Computed values

SrScPd2Al4 in Amm2 by DFT (r2SCAN) -> interband contribution to ε$_{2}$ at 3 eV 11, interband contribution to ε$_{2}$ at 5 eV 6.3